Simulation summary

We ran MS0 on Zn<sub>6</sub>S<sub>3</sub>Se<sub>2</sub>Te in R3m, #160 and found that its electron effective mass m* is 0.15 mₑ. When CH<sub>7</sub>N<sub>7</sub>O<sub>4</sub> in Pc, #7 is calculated with r2SCAN+D3(BJ) (remark: doubtful), the electron effective mass m* is 6.61 mₑ. When SrHOBr in P63mc is calculated with HSE12, the electron effective mass m* is 0.35 mₑ. When BiS2 in C2/c is calculated with DFT-PBEsol, the electron effective mass m* is 0.19 mₑ. We ran HISS on NaCN in Cc (at 0.5 GPa) and found that its electron effective mass m* is 0.81 mₑ. We ran DFT-r2SCAN on InS in Pnnm, #58 (+1.5% uniaxial strain along [001]) and found that its electron effective mass m* is 0.37 mₑ. In experiments on unstrained InS (orthorhombic, Pnnm), the electron mass is 0.4 m_e. When tetragonal zircon BiVO<sub>4</sub> is calculated with MS0, the electron effective mass m* is 1.33 mₑ. When C<sub>2</sub>H<sub>6</sub>Cl<sub>5</sub>SeTa in Cmc2<sub>1</sub>, #36 (+2% biaxial strain in the (001) plane) is calculated with rVV10 (remark: doubtful), the electron effective mass m* is 4.65 mₑ. We ran DFT-r2SCAN on Ag<sub>2</sub>PdHg<sub>2</sub>Cl<sub>8</sub> in C2/m, #12 and found that its electron effective mass m* is 1.71 mₑ. When Hf4TiSSe9 in P3m1 is calculated with HSE06+D3(BJ) (remark: doubtful), the electron effective mass m* is 0.82 mₑ. When YCuSTe in R-3m, #166 is calculated with rev-vdW-DF2, the electron effective mass m* is 0.66 mₑ. We ran r2SCAN+rVV10 on MgSnSeTe in P6<sub>3</sub>mc, #186 (remark: doubtful) and found that its electron effective mass m* is 0.43 mₑ. When SrPdBi<sub>2</sub>O<sub>6</sub> in R3, #146 is calculated with DFT-HSE06, the electron effective mass m* is 1.06 mₑ. When KBiF6 in R-3 is calculated with DFT-PBEsol, the electron effective mass m* is 1.10 mₑ. When CsRbOsO<sub>4</sub> in I-4, #82 is calculated with DFT-PBEsol, the electron effective mass m* is 3.00 mₑ. We ran MS1 on ordered Sc<sub>2</sub>S<sub>0.5</sub>Se<sub>0.5</sub>Te<sub>2</sub> in Cm, #8 (remark: doubtful) and found that its electron effective mass m* is 0.56 mₑ. When ordered In<sub>0.5</sub>Al<sub>0.25</sub>Ga<sub>0.25</sub>S in P1, #1 is calculated with DFT-r2SCAN, the electron effective mass m* is 0.25 mₑ. We ran DFT-HSE06 on NbIrPb in F-43m, #216 and found that its electron effective mass m* is 0.27 mₑ. We ran GLLB-SC on defect chalcopyrite HgGa<sub>2</sub>Se<sub>4</sub> and found that its electron effective mass m* is 0.14 mₑ. We ran rVV10 on C<sub>14</sub>H<sub>14</sub>Cl<sub>2</sub>N<sub>2</sub>O<sub>4</sub>Pt in C2/c, #15 and found that its electron effective mass m* is 3.72 mₑ. When KP<sub>3</sub>O<sub>8</sub> in C2/m, #12 is calculated with DFT (LDA), the electron effective mass m* is 0.99 mₑ. When GeSi<sub>5</sub> in P-3m1, #164 (+1% uniaxial strain along [0001]) is calculated with DFT-PBEsol (remark: doubtful: the gap is so narrow that the bands may be inverted), the electron effective mass m* is 0.26 mₑ. We ran DFT-PBEsol on cotunnite (PbCl2) in Pnma (+2.25% shear strain between [010] and [100]) (remark: doubtful) and found that its electron effective mass m* is 0.57 mₑ. When C<sub>8</sub>H<sub>32</sub>N<sub>4</sub>O<sub>16</sub>P<sub>4</sub> in I-4, #82 (at 4 GPa) is calculated with TASK, the electron effective mass m* is 1.35 mₑ.